Computed values

[r2SCAN ΔSCF on r2SCAN+rVV10 geometries] hexagonal La2O3(0001) hydroxylated to 10.0 OH groups/nm², F atom (bonded to La of the surface; accepting 3 H bonds from O) of reacted F2 (split into 2 × F (on La)), surface coverage 0.83 nm⁻² (remark: not checked against measurements; one of several forms of this termination; the surface is metastable, as it has a lower form; other products may be lower): initial-state part of the F 1s shift (relative to F bonded to F in gaseous F2) = -7.18 eV
[r2SCAN ΔSCF on r2SCAN+rVV10 geometries] bare (0001)-oriented β-Si3N4 surface, F atom (bonded to C, and to Si of the surface) of intact adsorbed hexafluorobutadiene, surface coverage 0.67 nm⁻² (remark: not checked against measurements; the surface is metastable, as it has a lower form; at best metastable, as a reacted form is lower): initial-state part of the F 1s shift (relative to F bonded to C in gaseous C4F6, 1.35 Å from its heavy neighbour) = 3.62 eV